First-principles data

1. zinc-blende InAs [F-43m], Gd on In's site, neutral: DFT-HSE06 on-site force constant of Gd (in any direction) 9.2 eV/Å²